DFT results

With r²SCAN+D3(BJ)-ATM+SOC, we obtain for a neutral tantalum-site vacancy (site 1 of 2) in Ta2MoAlN2 (P4/nmm) (pure-element reservoirs, 48-atom supercell) (remark: doubtful: it includes the strain energy of another functional's geometry) a formation enthalpy of 2.78 eV.

With LDA, we obtain for a nanosheet of TaWS3Se (Cm) (3-layer stack) a N(E) within ~0.2 eV of E_F of 0.502 states/eV per atom.